First-principles data

Compound  Space group  System  Functional  Result
monoclinic sodium vanadium tungsten oxide (NaVWO6)  P21/m  -  DFT-r2SCAN  crystal density 5.01 g/cm³; cohesive energy of the solid 5.83 eV atom⁻¹
WMo3O12  Cm  -  DFT-r2SCAN  crystal density 5.31 g/cm³; formation energy with respect to competing phases 43 meV/atom; cohesive energy of the solid 5.77 eV atom⁻¹
tetragonal potassium bismuth tantalum oxide (K2BiTaO6)  P4/mbm  -  DFT-r2SCAN  crystal density 6.97 g/cm³; formation energy with respect to competing phases 42 meV/atom; cohesive energy of the solid 4.97 eV atom⁻¹
monoclinic Ge2TeS  Pc  -  DFT-PBE  crystal density 5.01 g/cm³; cohesive energy of the solid 3.37 eV atom⁻¹
tetragonal titanium chromium hydride (TiCrH4)  P4/mmm  -  DFT-r2SCAN  crystal density 4.13 g/cm³; formation energy with respect to competing phases -5 meV/atom; cohesive energy of the solid 3.20 eV atom⁻¹; DOS at E_F 0.24 per eV per atom
orthorhombic Sr2Fe3O6Cl  Fmm2  -  DFT-r2SCAN  crystal density 3.57 g/cm³; formation energy with respect to competing phases 26 meV/atom; cohesive energy of the solid 5.22 eV atom⁻¹
K2SrSn4  C2/c  no spin  DFT-PBE  crystal density 3.53 g/cm³; cohesive energy of the solid 2.59 eV atom⁻¹
tetragonal titanium vanadium molybdenum carbide (Ti2VMoC4)  I4/mmm  -  DFT-r2SCAN  crystal density 6.14 g/cm³; cohesive energy of the solid 6.89 eV atom⁻¹; DOS at E_F 0.43 per eV per atom